DEVSIM, from AMSET on HSE06's bands predicts that NaHg$_2$O$_2$I in P6$_2$22, hexagonal has an on-current of the n-type transistor of 384 μA/μm.

a transistor's simulation (drift-diffusion, with an input set by hand) gives YBi$_3$S$_6$ in R$\bar{3}$, rhombohedral (carriers: electrons, level: amset-hse06, length: 25, thickness: 8, oxide: 2, gates: 2, supply: 1.5, off: -16, permittivity: 32) (remark: with a chosen input; with a gap too narrow to bar tunnelling) an on-current of the n-type transistor of 105 μA/μm, a subthreshold swing of the n-type transistor of 85 mV per decade and a drain-induced barrier lowering of the n-type transistor of 165 mV/V.

DEVSIM, from AMSET on HSE06's bands gives ScAs$_3$S$_6$ in R$\bar{3}$, rhombohedral an on-current of the n-type transistor of 271 μA/μm.